DFT results

Within r2SCAN+rVV10, rutile TiO₂ with 2 Ga_Ti and 1 V_O per 8-f.u. cell (lowest arrangement found, (110) film clamped to the lattice of MoO2, space group P1, the ideal rutile cell's axes a ≤ b) (remark: not checked against measurements; for one orientation of the dopants) is found to have an a-axis lattice constant of 4.755 Å, a unit-cell dimension b of 4.766 Å, a length of lattice vector c of 2.781 Å, a formula-unit volume of 31.51 Å^3 and a largest cell-angle deviation Δθ_max from 90° of 0.5 °.
zinc blende AlN with Zn on 12.5% of the cation sites and compensating vacancies on 4.17% of the N sites (stress-free, one quasi-random Al42Zn6N46 cell) was studied in r2SCAN+rVV10 (remark: not checked against measurements), where its a-axis lattice constant equals 4.406 Å.
Within DFT (r2SCAN), MgO (space group Fm-3m) is found to have a cell parameter a of 4.195 Å. Experiment gives MgO (Fm-3m) a = 4.211 Å (fcc, 298 K).
rock salt Ga0.75Sc0.25N with Lu on 12.5% of the cation sites (stress-free, one quasi-random Ga30Sc12Lu6N48 cell) was studied in DFT (LDA) (remark: not checked against measurements), where its a-axis lattice constant equals 4.328 Å.
Within r2SCAN+rVV10, zinc blende Al₀.₆₇Sc₀.₃₃N doped with Ti on 6.25% of cation sites, charge-compensated by cation vacancies on 2.08% of cation sites (stress-free, one quasi-random Al28Sc16Ti3N48 cell) (remark: not checked against measurements) is found to have an a-axis lattice constant of 4.553 Å.
Within DFT-PBEsol, Gd,Ge-codoped polar orthorhombic (Pca2_1) Hf₀.₅Zr₀.₅O₂ with Gd on 12.5% and Ge on 6.25% of the cation sites and compensating vacancies on 3.12% of the O sites (stress-free, one quasi-random Hf13Zr13Gd4Ge2O62 cell) (remark: not checked against measurements) is found to have an a-axis lattice constant of 5.237 Å, a cell length b of 5.097 Å and a unit-cell dimension along the c axis of 5.112 Å.
wurtzite Al0.67Sc0.33N with P on 2.08% of the anion sites (stress-free, one quasi-random Al32Sc16PN47 cell) was studied in DFT-PBEsol (remark: not checked against measurements), where its a-axis lattice constant equals 3.286 Å and its unit-cell dimension along the c axis equals 4.984 Å.
Within DFT (r2SCAN), Sc-substituted wurtzite GaN (16.7% cation-site substitution) ((0001) film at -1% biaxial strain, one quasi-random Ga40Sc8N48 cell) (remark: not checked against measurements) is found to have an a-axis lattice constant of 3.209 Å and a unit-cell dimension along the c axis of 5.245 Å.